HSE06 (partly with r2SCAN force constants) + T-matrix run on beta-Ga2O3 (C2/m), Ni on Ga's site, octahedral Ga site, charge +1 (remark: not checked against measurements; the defect's scattering is probably a little low; a charged defect's resonance can depend on the cell's size; the change in the bonds probably reaches beyond the atoms calculated) finished: f_res,min from the phonon scattering phase shifts, sharp or broad resonance = 5.1 THz